First-principles data

Crystal; Space group; Case; Method; Computed band gap E_g [eV]; expt.
GeS2; P3121; +1.5% biaxial strain in the (0001) plane, other dimensions held; hybrid DFT (HSE06); 3.0; unstrained GeS2 (amorphous): optical gap 3.2 eV (298 K, approximate)
ZnSnAsSb; I212121; -; HSE12s; 0.3; -